compound; case; method; remark; bond length Ag-H [Å]; shortest bond length Ag-Ag [Å]; longest bond length Ag-Ag [Å]
adsorbate-free Ag(111); "surface Ag atom (bonded to H and 9 Ag; level with the adsorbate-free surface's top heavy atom; one of 4 alike) beside the adsorbed product of the step H2 → H* + H* (H2 dissociates at a bond to H), coverage 0.87 per nm²"; r2SCAN+rVV10; the product may have lower forms; 1.91; 2.87; 2.93